First-principles data

20 µm, 2×10¹⁵ cm⁻³ doped 2H-BP drift layer
functional: Golden-rule ionisation rates on PBE orbitals with energies corrected to HSE06
ionization threshold energy of holes: 4.07 eV

40 µm film of 4H-polytype GaN doped to 2 × 10¹⁵ per cm³
functional: Golden-rule ionisation rates on PBE orbitals with energies corrected to HSE06
ionization threshold energy of holes: 4.31 eV